Simulation summary

* V_O filled by one H in amorphous In-Si-O, In:Si = 14:1, average of 5 sites, each coordinated by 4 In: DFT-HSE06 (remark: a learned potential made the glass; not checked against measurements; the RPA puts such levels lower in energy; some of its traps are shallow in r2SCAN, and may ionise in a larger cell; leaves out sites that trap nothing; at some sites another trap is over 1 eV lower) transition level below conduction band (+1/-1) -1.18 eV
* N on O's site in amorphous Ga-Zn oxide (Ga:Zn = 1:1), at an O site originally bonded to Ga at 1.85 Å, Ga at 1.86 Å, Ga at 1.87 Å: HSE06 (relaxed in HSE06) (remark: a learned potential made the glass; not checked against measurements, and a related check on crystals missed; one site in one model) transition level below conduction band (+1/0) 1.47 eV, transition level below conduction band (0/-1) 1.29 eV, transition level above valence band (+1/-1) 1.79 eV, transition level above valence band (+1/0) 1.70 eV, transition level above valence band (0/-1) 1.88 eV
* interstitial oxygen in low-density amorphous InGaZnO$_{4}$ (5.24 g/cm³), where the defect of charge 0 is a peroxide species, each O coordinated to Ga and Zn, the first at 1.89 and 2.11 Å, the second at 1.93 and 2.18 Å, respectively: HISS (remark: a learned potential made the glass; not checked against measurements, and a related check on crystals missed; a single hole may be bound too weakly; one site in one model; includes a lasting rearrangement of the glass; a lower form of another sort isn't counted) transition level below conduction band (-1/-2) 2.32 eV, transition level above valence band (-1/-2) 1.06 eV